Calculated properties

HfTiCN [R-3m, no. 166], (11-20) facet, 4.7-Å-thick slab / PBEsol / vacuum work function: 3.58 eV
TiNbO4 [Cmmm], (010) surface, 6.7 Å film / PBEsol / vacuum work function: 3.99 eV
ZnIr2B2 [I4/mmm, no. 139], (101) facet, 11.6-Å-thick slab / PBE / vacuum work function: 4.58 eV
TaTi [Cmmm, no. 65], (010) facet, 13.7-Å-thick slab / RPBE / vacuum work function: 3.96 eV